Calculated properties

* 2H-tungsten ditelluride: optB88-vdW shear modulus (Hill average) 25.90 GPa, Young's modulus (Hill average) 63.13 GPa, elastic constant C11 124.3 GPa, elastic constant C12 30.12 GPa, elastic constant C13 10.94 GPa; vs measured: WTe2 (Pmn21): Young's modulus = 149.1 GPa (monolayer)